DFT (LDA) run on orthorhombic CoCu in Cmmm, no. 65, P = 10 GPa finished: N(E) within ~0.2 eV of EF = 1.085 states/eV per atom, mean carrier speed at the Fermi energy = 2.996 10⁵ m/s, spin polarization P close to the Fermi level = -63.79 %, maximum site-projected spin moment = 1.427 Bohr magnetons
DFT-PBE run on monoclinic Ag2PdSn in Pm, no. 6 finished: N(E) within ~0.2 eV of EF = 0.356 states/eV per atom
AM05 run on Ti2CoCu in P21/m finished: N(E) within ~0.2 eV of EF = 1.010 states/eV per atom
DFT-PBEsol run on ZrTi3N4 in R-3m finished: N(E) within ~0.2 eV of EF = 0.390 states/eV per atom
LDA (VWN) run on tetragonal CNNbZr in P4/mmm, no. 123, ε_biax = +1% in the (001) plane finished: N(E) within ~0.2 eV of EF = 0.368 states/eV per atom, mean carrier speed at the Fermi energy = 7.715 10⁵ m/s
DFT-r2SCAN run on tetragonal Cu2O4SnZn in P4mm, no. 99, P = 6 GPa (remark: doubtful: the cell's symmetry or starting geometry may have kept it from a lower structure) finished: N(E) within ~0.2 eV of EF = 0.326 states/eV per atom
DFT-PBE run on hexagonal ZrN (zirconium nitride) in P6_3/mmc, no. 194 finished: N(E) within ~0.2 eV of EF = 0.274 states/eV per atom
DFT-PBEsol run on CuGaSe2 in Pmn21, +2% biaxial strain in the (100) plane, other dimensions held finished: N(E) within ~0.2 eV of EF = 0.059 states/eV per atom, E(ε) − E(0) = 7.925 meV atom⁻¹, avg. in-plane stress (+ = tension) = 2.654 GPa
DFT-PBEsol run on orthorhombic NbO4V in Cmmm, no. 65, -1.2% [100] uniaxial strain finished: N(E) within ~0.2 eV of EF = 0.609 states/eV per atom, spin polarization P close to the Fermi level = 84.35 %, maximum site-projected spin moment = 1.503 Bohr magnetons, E(ε) − E(0) = 2.544 meV atom⁻¹, longitudinal stress in uniaxial tension (+) or compression (−) = -5.469 GPa
DFT-PBEsol run on potarite (HgPd) in P4/mmm, no. 123 finished: N(E) within ~0.2 eV of EF = 0.257 states/eV per atom, mean carrier speed at the Fermi energy = 9.859 10⁵ m/s, isotropically averaged Drude plasma energy = 6.622 eV, basal-plane Drude plasma energy ħω_p = 5.870 eV, Drude plasma energy ħω_p along the c axis = 7.913 eV, ρ0λ averaged over transport directions = 12.29 10⁻¹⁶ Ω m²
DFT-PBE run on CsCl-type LiPb finished: N(E) within ~0.2 eV of EF = 0.342 states/eV per atom, mean carrier speed at the Fermi energy = 14.00 10⁵ m/s
DFT-PBEsol run on hcp thulium in P6_3/mmc, no. 194, -1% [11-20] uniaxial strain finished: N(E) within ~0.2 eV of EF = 8.543 states/eV per atom, mean carrier speed at the Fermi energy = 0.437 10⁵ m/s, spin polarization P close to the Fermi level = -88.57 %, maximum site-projected spin moment = 1.205 Bohr magnetons, longitudinal stress in uniaxial tension (+) or compression (−) = -0.243 GPa [experiment: unstrained Tm (hexagonal, P63/mmc): ordered moment = 7 μB (for Tm, neutron diffraction)]